| Crystal | Symmetry | Functional | 900 K conductivity-to-relaxation-time ratio (undoped) [×10¹⁸ per Ω m s] |
|---|---|---|---|
| Cu3NbSeS3 | R3m | r2SCAN + SOC | 0.00032 |